Formula, Case, Method, Remark, "Orders of magnitude in uptake-rate ratio, oxidized Mo over SiO2, at 250 °C", "Orders of magnitude in uptake-rate ratio, oxidized Mo over SiO2, at 400 °C", "Orders of magnitude in uptake-rate ratio, oxidized Mo over SiO2, at 550 °C"
"a-MoO3 (4.1 OH/nm², model of Mo native oxide) vs. a-SiO2 (4.1 OH/nm²)", "initial uptake of MoOF4 with no inhibitor, 10 Pa precursor partial pressure", transition-state theory on optB88-vdW//r2SCAN+rVV10 (no better than guessing on published processes), "r2SCAN+rVV10 missed its lab check on sticking probabilities; first steps on ideal surfaces, not a film's selectivity; one patch of a glass that a learned potential made; the slab has a lower form; this approach missed its lab check on selectivity; uptake on oxidised Mo is rough", -1.9, -1.2, -0.7